Relaxed structures from a DFT study of interstitial O near the interface of SiO2 on Si0.5Ge0.5(001) strained to Si

They can include metastable forms and reference structures, such as a clean host or a free molecule. Learned potentials proposed many of the starting structures, and made any amorphous part.

A periodic cell (Ge88H12O139Si178), relaxed in HSE06:
417
Lattice="10.8886 10.8886 0 -10.8886 10.8886 0 0.5626 0.159 30.5215" pbc="T T T"
O 2.866 8.15 0.148
O -8.02 8.155 0.158
O -2.516 2.665 0.278
O -2.505 13.55 0.271
Si 1.696 7.077 0.601
Si -6.952 9.314 0.645
Si 3.946 9.303 0.628
Si 4.399 15.053 0.645
Si 1.707 17.963 0.609
Si -1.748 9.095 0.74
Si -9.571 12.096 0.717
Si 1.325 12.089 0.72
Si -6.487 15.045 0.651
Si -1.754 19.987 0.74
Si -3.385 7.328 0.774
Si -3.597 12.422 0.774
Si 7.283 12.425 0.781
Si -3.38 18.213 0.77
Si -1.448 3.777 0.861
Si -1.422 14.649 0.854
Si 2.807 5.397 1.887
Ge -5.269 8.205 1.947
Ge 5.623 8.2 1.941
Si 2.81 16.287 1.89
Si -2.588 5.478 2.021
Ge 0.127 8.214 1.967
Si -8.09 10.85 2.026
Si 2.816 10.844 2.014
Ge 5.702 13.664 2.045
Si -2.569 16.361 2.004
Ge 0.124 19.103 1.959
Si -2.602 10.804 2.12
Si 8.279 10.804 2.12
Ge -5.179 13.661 2.051
Ge 0.114 2.618 2.174
Ge 0.124 13.494 2.182
Ge 4.209 6.754 3.32
Ge 4.203 17.641 3.321
Si 1.538 4.063 3.391
Ge -1.179 6.773 3.435
Si -9.412 9.517 3.434
Si 1.49 9.522 3.428
Ge -6.68 12.256 3.366
Ge 4.212 12.254 3.36
Si 1.542 14.951 3.389
Ge -1.177 17.662 3.431
Si -3.889 4.126 3.47
Si -4.007 9.53 3.475
Si 6.878 9.529 3.474
Si -3.871 15.02 3.466
Ge -1.258 12.133 3.563
Ge 9.623 12.136 3.555
Si -2.589 2.73 4.848
Ge 0.167 5.365 4.844
Si -8.031 8.143 4.753
Si 2.866 8.15 4.752
Si -2.595 8.164 4.793
Si -8.015 13.626 4.795
Si 2.878 13.625 4.785
Ge -5.332 16.295 4.827
Ge 0.172 16.254 4.841
Ge 5.533 16.278 4.825
Si -2.596 19.053 4.792
Ge 0.148 10.777 4.925
Ge -5.362 10.867 4.861
Ge 5.527 10.869 4.859
Si -2.575 13.625 4.852
Ge 0.128 21.661 4.924
Si -1.243 4.033 6.234
Ge -3.936 6.771 6.193
Ge 1.561 6.777 6.211
Si -6.744 9.479 6.202
Si 4.149 9.489 6.21
Ge -9.356 12.227 6.215
Ge -3.93 12.242 6.239
Ge 1.551 12.24 6.216
Ge 6.951 12.241 6.248
Si -6.703 14.947 6.226
Si -1.227 14.929 6.244
Si 4.173 14.93 6.238
Ge -3.92 17.679 6.221
Ge 1.56 17.657 6.221
Si -1.282 9.457 6.259
Si -1.297 20.342 6.27
Ge 0.124 2.694 7.64
Si -2.621 5.358 7.59
Si 2.859 5.385 7.638
Ge -5.337 8.149 7.598
Ge 0.133 8.133 7.626
Ge 5.559 8.179 7.622
Si -8.068 10.803 7.611
Si -2.601 10.825 7.635
Si 2.84 10.827 7.622
Ge -5.32 13.62 7.635
Ge 0.155 13.597 7.646
Si -2.59 16.259 7.611
Ge 0.12 19.007 7.63
Si 8.267 10.821 7.651
Ge 5.556 13.607 7.655
Si 2.85 16.256 7.654
Si 1.515 4.032 9.014
Ge -1.289 6.73 8.98
Ge 4.187 6.78 9.048
Si -3.947 9.465 8.996
Si 1.501 9.504 9.015
Ge -6.728 12.197 8.98
Ge -1.248 12.204 9.042
Ge 4.176 12.189 9.044
Si -3.912 14.938 9.028
Si 6.957 14.934 9.037
Ge -1.258 17.611 9.041
Ge 4.188 17.646 9.049
Si 1.487 20.361 9.022
Si 6.926 9.498 9.058
Ge 9.606 12.2 9.06
Si 1.524 14.919 9.069
Ge 0.073 5.331 10.376
Si -2.6 8.125 10.381
Si 2.83 8.193 10.423
Ge -5.364 10.781 10.358
Si -8.042 13.574 10.395
Si -2.59 13.595 10.434
Ge -5.299 16.257 10.434
Si -2.619 19.006 10.403
Si 2.807 19.02 10.428
Ge 0.107 21.672 10.449
Ge 0.136 10.809 10.462
Ge 5.534 10.813 10.494
Si 2.88 13.59 10.457
Si 8.249 13.587 10.463
Ge 0.105 16.215 10.478
Ge 5.604 16.273 10.463
Ge 1.437 6.773 11.712
Ge -3.959 12.148 11.728
Si -1.287 4.033 11.832
Si -1.291 9.439 11.796
Si 9.574 9.432 11.812
Si -6.748 9.487 11.787
Ge -9.358 12.185 11.811
Si -6.705 14.898 11.784
Ge -3.883 6.778 11.868
Si 4.145 9.478 11.909
Ge 1.562 12.193 11.858
Ge 6.9 12.226 11.911
Si -1.288 14.901 11.908
Si 4.223 14.927 11.857
Ge -3.915 17.638 11.863
Ge 1.503 17.614 11.866
Si 2.777 5.391 13.044
Si -2.675 10.748 13.139
Ge 0.096 2.659 13.178
Ge 0.075 8.095 13.202
Ge -5.325 8.213 13.178
Si 8.209 10.718 13.209
Si -8.076 10.765 13.234
Ge -5.348 13.477 13.151
Ge 0.003 18.94 13.234
Si -2.54 5.39 13.291
Ge 5.539 8.091 13.271
Si 2.856 10.841 13.348
Ge 0.169 13.571 13.252
Si -2.655 16.228 13.325
Si 2.91 16.257 13.252
Ge 5.555 13.659 13.386
Si 1.491 4.08 14.459
Ge -1.277 12.064 14.47
Ge 9.604 12.082 14.513
Si 1.428 20.273 14.548
Ge 4.099 6.633 14.553
Si 1.472 9.391 14.592
Ge -6.735 12.142 14.643
Si -4.013 14.793 14.61
Si 1.585 14.923 14.64
Ge 4.268 17.698 14.612
Si 6.876 9.45 14.694
Si -4.001 9.521 14.65
Si 7.038 15.006 14.748
Ge -1.239 6.771 14.765
Ge 4.161 12.261 14.832
Ge -1.318 17.586 14.787
Ge -5.989 15.528 15.707
Si 3.092 3.031 15.783
Si 0.033 10.676 15.884
Si -2.533 13.489 15.876
Si 2.813 19.026 15.949
Si 0.088 21.603 15.883
Si 2.865 8.109 15.975
Si 8.43 13.536 15.967
Ge 0.309 5.386 16.052
Ge -5.063 5.69 16.122
Si 8.191 8.14 16.141
Si -2.649 8.234 16.07
Ge 0.248 16.246 16.081
Ge -5.304 10.886 16.154
Ge 5.652 10.889 16.163
Si 3.003 13.86 16.225
O -9.741 11.725 16.613
O 1.052 11.744 16.591
Si -0.71 3.6 17.201
Si -0.853 14.47 17.172
O 2.51 2.791 17.344
Si 4.067 9.568 17.343
Si 9.433 9.717 17.344
Si 1.853 6.601 17.427
Si -6.918 9.581 17.352
Si -1.522 9.777 17.379
Si -3.613 12.108 17.385
Si 7.355 12.06 17.418
Si 4.241 15.46 17.36
Si 1.852 17.451 17.38
Si 1.034 2.103 17.616
Si 0.765 12.883 17.705
O 2.252 13.542 17.7
Ge -3.95 7.18 17.778
Si 4.631 5.368 17.858
O 5.486 6.718 17.862
H 3.086 10.524 17.93
O 8.443 10.918 17.902
O -2.544 10.966 17.904
O 3.078 16.497 17.901
H -7.849 10.516 18.038
O 3.05 5.702 18.099
Ge 7.111 7.484 18.222
H -1.334 14.879 18.5
H -1.146 3.983 18.56
O 1.038 7.293 18.647
O -4.09 13.078 18.616
O 5.033 14.84 18.641
O -0.998 8.988 18.719
O 6.853 12.913 18.714
O 1.185 18.14 18.694
O -0.888 19.812 18.668
Si -5.545 8.572 18.903
O -5.74 15.177 18.942
O 0.669 1.457 19.064
Si 5.391 8.82 19.078
O 0.304 12.139 19.062
O -3.326 4.481 19.439
Si -0.291 7.716 19.44
Si 6.345 14.287 19.397
O -1.289 6.429 19.481
Si -4.439 14.397 19.487
Si -0.144 18.608 19.466
O -3.184 15.436 19.566
O -1.124 17.315 19.611
Si -2.866 6.035 19.659
O -4.99 9.897 19.726
O 5.735 10.211 19.865
Si -2.694 16.963 19.869
O -6.075 7.545 20.075
O 4.786 7.804 20.222
Si 0.223 1.418 20.617
Si 0.054 12.182 20.652
O 0.165 8.198 20.914
O 5.873 13.981 20.898
O 0.292 19.187 20.906
O -1.529 12.133 21.036
O 9.505 12.251 20.956
O -4.84 13.917 20.959
O 0.811 2.776 21.224
O -3.128 6.365 21.239
Si -5.236 10.445 21.235
O -10.061 10.927 21.236
O 0.703 13.555 21.17
O 0.722 10.833 21.265
O -6.219 11.718 21.346
Si 5.678 10.612 21.422
O -7.471 13.991 21.514
O 3.28 14.016 21.506
O -2.922 17.222 21.454
O 4.6 11.779 21.639
Si -6.271 7.702 21.678
Si 4.706 7.847 21.83
O -3.818 10.916 21.815
O 7.144 11.152 21.8
Si -6.065 13.269 21.784
Si 4.709 13.374 21.832
O 1.777 5.125 21.916
Si 0.065 9.486 21.887
Si 0.133 20.485 21.853
O 9.434 9.886 22.035
O 1.573 15.934 21.969
O 3.094 18.189 22.014
Si 1.952 3.504 22.086
O -5.922 9.237 22.073
Si -2.277 11.186 22.129
Si 8.713 11.336 22.058
Si 1.793 14.316 22.076
O 3.184 7.468 22.221
O -1.51 9.765 22.15
O 5.192 9.328 22.293
O -5.303 6.738 22.531
O 5.656 6.75 22.522
Si -3.797 6.185 22.705
Si -3.766 17.051 22.824
Si 2.452 6.204 22.912
Si 2.353 17.033 22.863
O -3.804 4.637 23.193
O 0.799 9.191 23.282
O -5.612 13.451 23.328
O 5.179 13.658 23.346
O -3.851 15.496 23.273
O 0.794 20.18 23.284
O 8.833 11.973 23.536
O 1.694 2.966 23.581
O -2.169 11.885 23.571
O 1.563 13.743 23.564
O 3.571 5.336 23.693
O 3.486 16.205 23.667
O -3.06 7.047 23.862
O 1.374 17.708 23.942
O 1.396 6.751 23.996
O -3.116 17.925 24.01
Si -4.642 14.416 24.192
Si 6.263 14.52 24.165
H 2.108 3.377 24.343
H 2.027 14.136 24.307
Si 0.726 8.132 24.493
Si 0.721 19.085 24.463
O -0.793 18.75 24.843
O -0.789 7.816 24.877
Si -2.776 12.112 25.039
Si 8.142 12.155 24.98
O -3.645 13.473 25.035
O 7.227 13.494 24.954
Si 3.971 5.157 25.233
Si -2.242 7.272 25.24
O 5.426 15.415 25.225
Si 3.95 16.065 25.195
O -5.526 15.247 25.259
Si -2.208 18.19 25.314
O 7.261 10.837 25.39
O -3.682 10.822 25.454
O 1.474 19.66 25.748
O 1.477 8.734 25.769
O 2.815 15.085 25.827
O 2.764 4.262 25.851
O 4.104 6.603 25.912
O 3.993 17.509 25.895
O -2.126 5.855 26.031
O -1.529 12.327 26.043
O 9.351 12.373 26.025
O -2.057 16.773 26.092
O -2.914 8.395 26.2
O -5.434 8.839 26.227
O 5.518 8.852 26.221
O 8.045 8.444 26.271
Si -3.997 9.573 26.444
Si 6.942 9.618 26.426
H -7.995 10.724 26.485
H 2.896 10.706 26.459
O 0.791 2.697 26.678
O 0.799 13.571 26.65
Si -6.342 7.702 26.959
Si 4.619 7.715 26.965
Si -8.693 9.531 26.973
Si 2.219 9.51 26.971
Si 2.056 3.585 27.136
Si 2.066 14.458 27.112
Si -0.705 2.263 27.156
Si -0.687 13.129 27.154
O -1.494 3.644 27.495
Si -1.894 5.22 27.503
O -1.467 14.515 27.5
Si -1.865 16.091 27.545
O -7.61 8.477 27.6
O 3.33 8.475 27.582
O -7.733 13.537 27.849
O -3.984 10.193 27.944
O 6.934 10.262 27.912
O 3.137 13.521 27.865
O 5.302 15.07 27.946
O -5.582 15.089 27.96
O 1.627 4.777 28.12
O -5.474 6.864 28.051
O 5.476 6.888 28.075
O 1.13 9.962 28.082
O 1.631 15.672 28.068
O 1.088 20.871 28.065
O -0.687 6.058 28.216
O -3.273 5.381 28.322
O -5.484 12.381 28.297
O 5.385 12.38 28.306
O -3.253 16.235 28.349
O -0.68 16.929 28.287
O -0.53 1.208 28.381
O -0.491 12.081 28.382
Si -6.297 13.752 28.547
Si 4.576 13.749 28.553
Si -4.829 16.368 28.634
Si 6.037 16.364 28.611
Si -4.722 11.143 29.023
Si 6.17 11.152 29.018
Si 0.589 5.545 29.08
Si 0.15 10.761 29.087
Si 11.01 10.78 29.082
Si 0.626 16.405 29.09
O -0.967 9.739 29.683
O 9.904 9.753 29.686
O 1.427 6.724 29.797
O 5.127 10.212 29.829
O 1.466 17.583 29.801
H -3.115 7.241 29.868
O -5.783 10.242 29.853
H -3.113 18.137 29.863
O -3.619 11.806 29.988
O 7.259 11.816 29.994
O 0.014 4.495 30.148
O -6.478 14.064 30.125
O 4.394 14.073 30.126
H 2.493 2.228 30.233
O 5.792 5.395 30.236
H 2.482 13.113 30.229
O 0.084 15.329 30.154
O 5.785 16.283 30.217
O -9.96 11.217 30.406
O 0.94 11.198 30.421
